First-principles data

RbErZnSe3 (space group Cmcm), Vac_Se defect by the study of a defect in DD-RSH-CAM (with r2SCAN+rVV10's lattice and size correction) (remark: 4f levels left out) → defect's deepest level by DD-RSH-CAM, from the nearer band edge 1.75 eV, anion vacancy's donor level below the conduction-band bottom, by DD-RSH-CAM 1.92 eV
zirconium molybdate (space group C2) by G0W0@r2SCAN → calculated band gap by G0W0 3.25 eV
LiCaAlN2 (space group P2_1/c) by HSE → calculated band gap 3.4 eV
In7SiCAs7S32 (space group P1) by r2SCAN+rVV10 → volume 25 Å³/atom
MnFe2Ge3 (space group Cmmm) by r²SCAN → shear modulus 73 GPa, Young's modulus 178 GPa
Na2Pt8P (space group Amm2) by r²SCAN → net moment 0.0 μB/atom
MgHgSi2P4 (space group I-4), (102) face by r²SCAN → surface energy 0.8 J/m2
rock-salt magnesium selenide (space group Fm-3m) by derived from a search for surface states (r2SCAN+rVV10) → share of the crystal's semilocal gap that the face keeps 99 %
delta′-niobium nitride, (20-23) face by r²SCAN → work function 3.5 eV; vs observed: NbN (phase not stated): work function = 3.92 eV
MgRuRhIrGeSi (space group Pnma) by r²SCAN → bulk modulus 128 GPa
MgBe2Zn2Po5 (space group C2) by r2SCANh → energy of formation -0.4 eV/atom
Mg27Cd8SnTe36 (space group P-4m2) by r2SCAN, without spin-orbit coupling, at 300 K → density-of-states mass of the electrons 0.22 mₑ, density-of-states mass of the holes 1.87 mₑ
silica (space group P2/c) by r2SCAN+rVV10 → calculated band gap 6.3 eV; vs observed: SiO2 (phase not stated): band gap = 9.0 eV (300 K)
NiIrP (space group F-43m), (111) face, slab: large by r²SCAN → adsorption energy of H2O by r2SCAN -0.46 eV
WMoGa2B2 (space group Pmmn) by revTPSS → net moment 0.0 μB/atom
Ni4Cu4GaAl7 (space group P4/mmm) by r²SCAN → density 6.29 g/cm³, energy above competing phases 44 meV/atom, cohesive energy 4.31 eV/atom, states at Fermi level 0.24 per eV per atom
NaNi2AlO6 (space group C2/m), (001) surface, no spin by r²SCAN → surface energy 0.5 J/m2
Ti5Ta3Al2B4C4 (space group P6_3/mmc) by r²SCAN → net moment 0.0 μB/atom
Ba4Sr3IClF12 (space group P-6) by r²SCAN → hole self-trapping energy 0.57 eV, depth of the self-trapped hole's level 1.67 eV, hole hopping barrier 0.08 eV
CaTa2O4 (space group Pmm2) by an optimally tuned hybrid with spin-orbit coupling → calculated band gap 2.0 eV
La2GeO4S (space group Pbcm) by HSE → calculated band gap 3.6 eV
Cs2HfTe3 (space group Cmcm) by r²SCAN → energy of formation -1.2 eV/atom
SrCa2O3 (space group P-3m1) by r²SCAN → energy of formation -3.1 eV/atom
L12 Fe3Ga by r²SCAN → shear modulus 60 GPa, Young's modulus 161 GPa
Nd4Te3 (space group I-43d) by r2SCAN+rVV10 → volume 30 Å³/atom
Sr2PdSe (space group I4_1/amd) by r²SCAN → shear modulus 23 GPa, Young's modulus 59 GPa
Nb3B4 (space group Immm), (015) surface by r²SCAN → surface energy 2.9 J/m2
NaBiS2 (space group Fd-3m) by r2SCAN+rVV10 → bulk modulus 49 GPa
Bi10Cu11Sb2S23 (space group Pm), (001) surface by the study of adsorption in HSE06 (starting from r2SCAN's structures) → adsorption energy of H by HSE06 -0.10 eV, adsorption energy of S by HSE06 -0.19 eV, adsorption energy of H less that of S by HSE06 0.09 eV
silver antimonate (space group Pmma), gap: HSE06, wavelength: 589, thickness: 500 by an independent-particle absorption spectrum (r2SCAN, shifted to HSE06's gap) → calculated height of the onset of absorption above the band gap 0.44 eV, refractive index at 589 nm 2.19, birefringence at 589 nm 0.051
high-pressure vanadyl pyrophosphate by r²SCAN → density 3.44 g/cm³, energy above competing phases 3 meV/atom, cohesive energy 5.69 eV/atom
LiSr2AsSe (space group P6_3/mmc), (11-28) face by r2SCAN+rVV10 → ionization energy 3.8 eV